{"compound": "Co2ReN3 (cobalt rhenium nitride)", "space_group": "P4/mmm, #123", "method": "r2SCAN", "formation energy per atom [eV/atom]": 0.31}
{"compound": "LiRh intermetallic", "space_group": "Pm-3m, #221", "method": "r2SCAN", "formation energy per atom [eV/atom]": 0.07}
{"compound": "FeIr5 intermetallic", "space_group": "P4/mmm, #123", "method": "r2SCAN", "formation energy per atom [eV/atom]": -0.04}
{"compound": "BaMgGeH", "space_group": "P4/nmm", "method": "r2SCAN+rVV10", "formation energy per atom [eV/atom]": -0.51}
{"compound": "ClHMgO", "space_group": "R3m, #160", "method": "r2SCAN", "formation energy per atom [eV/atom]": -2.00, "lab value": "ClHMgO (phase not stated): formation enthalpy -2.073 eV/atom"}
{"compound": "F6MgSi", "space_group": "Imma, #74", "method": "r2SCAN+rVV10", "formation energy per atom [eV/atom]": -3.53}
{"compound": "FeNiBeSi", "space_group": "F-43m", "method": "r2SCAN", "formation energy per atom [eV/atom]": -0.39}
{"compound": "K2ThI6 (potassium thorium iodide)", "space_group": "P-31m, #162", "method": "r2SCAN+rVV10", "formation energy per atom [eV/atom]": -1.52}
{"compound": "Ra2SnO4 (radium tin oxide)", "space_group": "I4/mmm, #139", "method": "r2SCAN", "formation energy per atom [eV/atom]": -2.49}
{"compound": "CaGaSn intermetallic", "space_group": "P-6m2, #187", "method": "r2SCAN", "formation energy per atom [eV/atom]": -0.56}
{"compound": "AuTlAs2 (gold thallium arsenide)", "space_group": "C2/m, #12", "method": "PBEsol", "formation energy per atom [eV/atom]": -0.06}
{"compound": "KLiCuF5 (potassium lithium copper fluoride)", "space_group": "Amm2, #38", "method": "HSE06", "formation energy per atom [eV/atom]": -2.21}
{"compound": "BCaNNi", "space_group": "P4/nmm, #129", "method": "r2SCAN", "formation energy per atom [eV/atom]": -0.98}
{"compound": "ThFe3Co2 intermetallic", "space_group": "P6/mmm, #191", "method": "PBE", "formation energy per atom [eV/atom]": -0.09}
{"compound": "Br2HfI4Rb2", "space_group": "I4/mmm, #139", "method": "r2SCAN", "formation energy per atom [eV/atom]": -1.55}
{"compound": "CaCl2CsI", "space_group": "I4/mcm, #140", "method": "r2SCAN+rVV10", "formation energy per atom [eV/atom]": -2.39}